DD-RSH-CAM predicts that Ir(Zn) in sphalerite (ZnS) has an emission linewidth at 300 K for electron capture by the +1 charge state of 0.38 eV.
binary-encounter-Bethe (BEB) theory on G0W0 levels//ωB97X-D3(BJ) predicts that gaseous CaF2 (name: calcium difluoride) (remark: not checked against measurements) has a total electron-impact ionization cross section at 200 eV of 4.82 Å², a total electron-impact ionization cross section at 500 eV of 3.07 Å² and a total electron-impact ionization cross section at 1000 eV of 1.92 Å².
HSE06 predicts that Al(Y) in C-type Y2O3 (charge -1, spin 1/2, on the Y site with 6 O at a mean 2.28 Å, about C1 symmetry, nucleus: O with 1 Al at 1.85 Å and 3 Y at 2.42 to 2.47 Å, 2.47 Å from the atom with the most spin) has a Fermi contact hyperfine coupling a_iso of ¹⁷O of -20.2 MHz, an electron–nuclear dipolar coupling constant T for ¹⁷O (A∥ = A_iso + 2T) of -2.16 MHz, a ¹⁷O C_Q of -2.47 MHz, an electric field gradient asymmetry parameter of 0.46, a site spin magnetisation (Voronoi-cell integration) of 0.042 electrons and a s-orbital spin population in the atom's PAW sphere of 0.002 electrons.
HSE06 gives the Ga(Zr)–V(O) complex in baddeleyite (ZrO2) (charge 0, spin 1/2, on the O site with 3 Zr at a mean 2.09 Å, about C1 symmetry, nucleus: Zr with 7 O at 2.06 to 2.29 Å, 3.4 Å from the atom with the most spin) (remark: hardly checked against measurements for such a metal; this charge is never the stable one; much of the isotropic part may be the PAW potential's error; the isotropic part is numerically unsure by about 3 MHz; the orbital term is left out, and may be large; the isotropic part lacks core polarization) a zirconium-91 principal hyperfine coupling (smallest in magnitude) of -8.90 MHz, an intermediate-magnitude principal value of the ⁹¹Zr hyperfine tensor of -9.72 MHz and an A(⁹¹Zr) principal value (largest in magnitude) of -10.4 MHz.
r2SCAN predicts that iron interstitial at the 30° Shockley partial in Ge (Fd-3m) (Burgers vector 1/6⟨112⟩, line along ⟨110⟩, glide plane (111), core structure: glide set, with its core atoms paired along the line, one defect per 16.1 Å of line) (remark: this method missed its lab check in Si) has a defect–dislocation binding energy at E_F = E_V + 0.09 eV, positive for attraction of 0.55 eV and a defect–dislocation binding energy at E_F = E_V + 0.23 eV, positive for attraction of 0.69 eV.
PBEsol gives the band of the C-C stretch of CH3 bonded to C (mixed with the rock of CH3 bonded to C; the higher in wavenumber of 2 such; 2 modes per cell) at the reacting site after the step N-H* + Hf(NEtMe)4 → N-Hf(NEtMe)3* + HNEtMe on β-Si3N4(0001) with 6.0 NH2/nm² and 6.0 NH/nm² (cell area 1.5 nm²) (remark: not checked against measurements; the product may have lower forms) an integrated IR absorption intensity per cell, polarised along the surface normal of 1.1 km/mol.
r2SCAN + Landauer transport predicts that the nickel-containing Σ = 5 (001) twist boundary in face-centred cubic Rh (substituted for Rh, areal solute concentration 1.38 atoms/nm²) (remark: this method missed its lab check on pure metals' clean boundaries; what a magnetic solute adds depends strongly on the functional; the functionals differ on the solute's moment; may not be converged) has an added area-specific resistance vs. the undoped boundary of 0.025 fΩ m², a RA of 0.424 fΩ m², a mean electron reflectivity of 50.2 % and a ballistic Landauer conductance per unit area of 1.185 ×10¹⁵ S/m².
r2SCAN gives the Ga(Sb)–V(Sb) complex in zinc-blende GaSb (charge -1, atom: Ga with 3 Sb at 2.60 to 2.61 Å, 3.2 Å from the defect) a ground-state Bader charge of Ga of 0.29 e.